Q: What does RPBE on r2SCAN geometries give for interstitial Be in amorphous TiN (relaxation started from the biggest holes in the network, averaged over sites) (remark: the same calculation in r2SCAN missed its lab check; a learned potential made the glass; single hops understate the barrier to diffusion)?
A: The lowest barrier for a single hop is 1.06 eV and the solution energy at the saddle point of the lowest-barrier hop, relative to bulk Be is 0.90 eV.

Q: What does DFT-r2SCAN give for interstitial P in amorphous Ta40W35Si25 (relaxation started from the biggest holes in the network, averaged over sites) (remark: this method missed its lab check; a learned potential made the glass; the glass settled further at some sites; single hops understate the barrier to diffusion)?
A: The lowest barrier for a single hop is 1.22 eV and the solution energy at the saddle point of the lowest-barrier hop, relative to bulk P is 0.60 eV.

Q: What does DFT-r2SCAN give for interstitial Ga in amorphous Ti38B25N37 (relaxation started from the biggest holes in the network, averaged over sites) (remark: this method missed its lab check; a learned potential made the glass; some hops end in hardly any well; single hops understate the barrier to diffusion)?
A: The lowest barrier for a single hop is 1.09 eV and the solution energy at the saddle point of the lowest-barrier hop, relative to bulk Ga is 2.25 eV.

Q: What does DFT-r2SCAN give for interstitial Ga in amorphous Ru70Ta30 (relaxation started from the biggest holes in the network, averaged over sites) (remark: this method missed its lab check; a learned potential made the glass; other atoms move most in some hops; single hops understate the barrier to diffusion)?
A: The lowest barrier for a single hop is 1.50 eV.

Q: What does DFT-r2SCAN give for interstitial V in amorphous W2C (relaxation started from the biggest holes in the network, averaged over sites) (remark: this method missed its lab check; a learned potential made the glass; the glass settled further at some sites; single hops understate the barrier to diffusion)?
A: The lowest barrier for a single hop is 1.81 eV and the solution energy at the saddle point of the lowest-barrier hop, relative to bulk V is 1.32 eV.

Q: What does DFT-r2SCAN give for an extra Hf atom in amorphous Ru37Ta37N26 (relaxed from the largest voids, mean over sites) (remark: this method missed its lab check; a learned potential made the glass; other atoms move most in some hops; single hops understate the barrier to diffusion)?
A: The lowest barrier for a single hop is 2.21 eV and the solution energy at the saddle point of the lowest-barrier hop, relative to bulk Hf is 1.30 eV.

Q: What does PBEsol on r2SCAN geometries give for interstitial In in amorphous TiSi (relaxation started from the biggest holes in the network, averaged over sites) (remark: the same calculation in r2SCAN missed its lab check; a learned potential made the glass; other atoms move most in some hops; some hops end in hardly any well; single hops understate the barrier to diffusion)?
A: The lowest barrier for a single hop is 1.71 eV and the solution energy at the saddle point of the lowest-barrier hop, relative to bulk In is 3.18 eV.

Q: What does RPBE on r2SCAN geometries give for an extra La atom in amorphous Cu50Zr50 (relaxed from the largest voids, mean over sites) (remark: the same calculation in r2SCAN missed its lab check; a learned potential made the glass; single hops understate the barrier to diffusion)?
A: The lowest barrier for a single hop is 1.34 eV.

Task: estimate the DFT-r2SCAN result for interstitial Ge in amorphous Ru72B28 (relaxation started from the biggest holes in the network, averaged over sites) (remark: this method missed its lab check; a learned potential made the glass; some hops end in hardly any well; single hops understate the barrier to diffusion).
Answer: lowest barrier for a single hop 1.78 eV

Task: estimate the PBEsol on r2SCAN geometries result for interstitial Be in amorphous Cu50Ta50 (relaxation started from the biggest holes in the network, averaged over sites) (remark: the same calculation in r2SCAN missed its lab check; a learned potential made the glass; single hops understate the barrier to diffusion).
Answer: lowest barrier for a single hop 0.70 eV

Q: What does DFT-r2SCAN give for interstitial Ge in amorphous Zr41Si11N48 (relaxation started from the biggest holes in the network, averaged over sites) (remark: this method missed its lab check; a learned potential made the glass; single hops understate the barrier to diffusion)?
A: The lowest barrier for a single hop is 1.11 eV.

Task: estimate the PBEsol on r2SCAN geometries result for interstitial Be in amorphous Ta4N (relaxation started from the biggest holes in the network, averaged over sites) (remark: the same calculation in r2SCAN missed its lab check; a learned potential made the glass; single hops understate the barrier to diffusion).
Answer: lowest barrier for a single hop 1.89 eV and solution energy at the saddle point of the lowest-barrier hop, relative to bulk Be 1.12 eV